First-principles data

Crystal & Symmetry & Theory & Net magnetic moment [μB per atom] \\
\hline
FePdF₄ & Cmmm, orthorhombic & r2SCAN+U & 0.3 \\
MgGa₂As₂ & R-3m, rhombohedral & r2SCAN+rVV10 & 0.0 \\
LiNbFe₂P₂ & P4/nmm, tetragonal & r²SCAN & 0.0 \\
SrCaMoO₅ & P2₁2₁2₁, orthorhombic & r²SCAN & 0.0 \\
SrCuAsF₇ & Pc, monoclinic & r²SCAN & 0.0 \\
Li2Sc2TiGa2H4 & I4/mmm & r²SCAN & 0.0 \\
FeBeSi & P4/nmm & r²SCAN & 0.7 \\
Mn₇HfO₁₂ & Pa-3, cubic & r2SCAN+U & 1.4 \\